Computed values

clean GaAs(001) with the c(4×4)β reconstruction, neutral B atom on Ga's site, in-plane supercell area 1.28 nm² by RPBE//r²SCAN+rVV10 (remark: r2SCAN+rVV10 missed its lab check) → E_seg from atomic layer 9 to atomic layer 3 (negative if favourable) -0.72 eV, segregation energy from the ninth to the fifth atomic layer (negative if favourable) -0.08 eV, seventh-layer segregation energy relative to the ninth atomic layer (negative if favorable) -0.06 eV